{"formula": "Ir2Al2Si", "sg": "P-3m1", "xc": "hybrid DFT (HSE06)", "computed electronic band gap [eV]": 0.00}